Simulation summary

The (110) surface of YScInN3 [I4mm] (4.7 Å film) was studied in PBE, where its VBM depth below vacuum equals 3.59 eV.

As measured, HfSiO4 (amorphous) has a band gap of 6.0 eV. Within PBE0@PBE, HfSiO4 [Cmmm] is found to have a calculated VBM–CBM gap of 4.43 eV.